{"formula": "(10-10)-oriented intermetallic Hf3PtCu2Zn3 surface", "sg": "No. 189", "case": "5.9 Å thick layer", "xc": "DFT (r2SCAN)", "work function Φ [eV]": 3.72}
{"formula": "(110)-oriented intermetallic Ta3Ni2 surface", "sg": "No. 139", "case": "6.7 Å thick layer", "xc": "hybrid DFT (HSE06)", "work function Φ [eV]": 4.51}
{"formula": "CoB", "sg": "Pnma", "case": "(110) surface, 5.2 Å film", "xc": "DFT (r2SCAN)", "work function Φ [eV]": 5.16}
{"formula": "Cu2SnP2", "sg": "P-3m1", "case": "(11-20) surface, 7.6 Å film", "xc": "DFT (r2SCAN)", "work function Φ [eV]": 4.64}
{"formula": "(110)-oriented La5NS4 surface", "sg": "No. 139", "case": "8.6 Å thick layer", "xc": "DFT (PBEsol)", "work function Φ [eV]": 2.24}
{"formula": "(100)-oriented intermetallic RhAl8 surface", "sg": "No. 139", "case": "12.6 Å thick layer", "xc": "DFT (r2SCAN)", "work function Φ [eV]": 3.99}
{"formula": "intermetallic MgNi2In", "case": "slab cut parallel to the (10-10) plane, roughly 11 angstroms thick, using the ordered phase's crystallographic axes, outermost indium atoms replaced by thallium", "xc": "DFT (r2SCAN)", "work function Φ [eV]": 4.46}
{"formula": "(110)-oriented intermetallic AgInBi surface", "sg": "No. 216", "case": "4.8 Å thick layer", "xc": "hybrid DFT (HSE06)", "remark": "doubtful", "work function Φ [eV]": 4.19}
{"formula": "WOF3", "case": "Ta substituting for W in a sheet, substituted fraction x = 1/4", "xc": "hybrid DFT (HSE06)", "work function Φ [eV]": 5.39}
{"formula": "(001)-oriented intermetallic Co4Ni surface", "sg": "No. 71", "case": "18.3 Å thick layer", "xc": "DFT (r2SCAN)", "work function Φ [eV]": 4.40}
{"formula": "hafnium molybdenum germanide (HfMoGe)", "sg": "No. 62", "case": "(001) face, 16.5 Å thick layer", "xc": "BEEF-vdW", "work function Φ [eV]": 4.48}
{"formula": "intermetallic LaIrAl", "case": "slab cut parallel to the (010) plane, roughly 8 angstroms thick, using the ordered phase's crystallographic axes, outermost aluminum atoms replaced by gallium", "xc": "DFT (PBEsol)", "work function Φ [eV]": 3.14}
{"formula": "(110)-oriented intermetallic Au8Sn surface", "sg": "No. 139", "case": "12.5 Å thick layer", "xc": "TASK", "work function Φ [eV]": 4.63}
{"formula": "zinc gallium tin antimonide (ZnGaSnSb3)", "sg": "No. 44", "case": "(100) face, 8.8 Å thick layer", "xc": "rev-vdW-DF2", "work function Φ [eV]": 4.71}
{"formula": "VPdAu", "sg": "I4mm", "case": "(110) surface, 9.7 Å film", "xc": "HSEsol", "work function Φ [eV]": 4.68}
{"formula": "Zr2BiO2", "sg": "I4/mmm", "case": "(101) surface, 3.5 Å film", "xc": "DFT (r2SCAN)", "work function Φ [eV]": 3.07}
{"formula": "Y6Ru5Ag", "sg": "Immm", "case": "(001) surface, 7.2 Å film", "xc": "hybrid DFT (HSE06)", "work function Φ [eV]": 3.80}
{"formula": "strontium palladium antimonide (SrPd2Sb)", "sg": "No. 62", "case": "(100) face, 11.6 Å thick layer", "xc": "DFT (LDA)", "work function Φ [eV]": 4.13}
{"formula": "(10-10)-oriented intermetallic Mg3Y2Cu surface", "sg": "No. 194", "case": "15.2 Å thick layer", "xc": "DFT (r2SCAN)", "work function Φ [eV]": 3.34}
{"formula": "intermetallic MgAg3In3", "case": "slab cut parallel to the (0001) plane, roughly 11 angstroms thick, using the ordered phase's crystallographic axes, outermost indium atoms replaced by tin", "xc": "DFT (PBEsol)", "work function Φ [eV]": 4.50}
{"formula": "(100)-oriented intermetallic Ta5Au surface", "sg": "No. 65", "case": "5.1 Å thick layer", "xc": "MS-B86bl", "work function Φ [eV]": 3.87}
{"formula": "(10-10)-oriented Zr6CN2 surface", "sg": "No. 162", "case": "19.6 Å thick layer", "xc": "r2SCAN+SOC", "work function Φ [eV]": 3.06}
{"formula": "iron germanide (Fe2Ge)", "sg": "No. 139", "case": "(001) face, 11.6 Å thick layer", "xc": "r2SCAN+rVV10", "work function Φ [eV]": 3.85}
{"formula": "nickel sulfide (NiS2)", "case": "Ir substituting for Ni in a sheet, substituted fraction x = 1/8", "xc": "DFT (PBEsol)", "work function Φ [eV]": 5.32}